When Cs5AuCl4 (space group I4/mmm) is calculated with AM05 (remark: doubtful: it includes the strain energy of another functional's geometry), the formation energy is -1.58 eV per atom. When Al3As2Sb (space group Imm2) is calculated with DFT-PBEsol, the formation energy is -0.31 eV per atom.